{"formula": "monoclinic HfO2(010) film contacted on both sides by Pt(111)", "case": "Hf atom (bonded to 5 O at 1.98 to 2.24 Å and 2 Pt at 3.03 to 3.06 Å; 3.6 Å from the defect's centre; 3.0 Å into the monoclinic HfO2(010) from the electrode's outer plane) at C on O's site (1.3 Å outside the electrode's outer plane) in a stack", "xc": "LAK ΔSCF on r2SCAN geometries", "remark": "atoms' shifts narrowly missed their lab check; one small model of the interface; atoms move off their sites; the oxide's binding energies are probably too high", "Hf 4f XPS binding energy difference (solid vs. Fermi level minus gas-phase HfF4 vs. vacuum level) [eV]": -8.89}
{"formula": "TaN(001)/monoclinic HfO2(001)/TaN(001)", "case": "Hf atom (bonded to 1 H at 1.97 Å and 5 O at 1.99 to 2.26 Å; bonded to the added H; 3.2 Å into the monoclinic HfO2(001) from the electrode's outer plane) at interstitial H (1.8 Å into the monoclinic HfO2(001) from the electrode's outer plane) in a stack", "xc": "LAK ΔSCF on r2SCAN geometries", "remark": "atoms' shifts narrowly missed their lab check; one small model of the interface; the stack has a lower, rebuilt form; a final state screened by an electron from the metal, up to 1 eV under the poorly screened one; the oxide's binding energies are probably too high", "Hf 4f XPS binding energy difference (solid vs. Fermi level minus gas-phase HfF4 vs. vacuum level) [eV]": -7.89}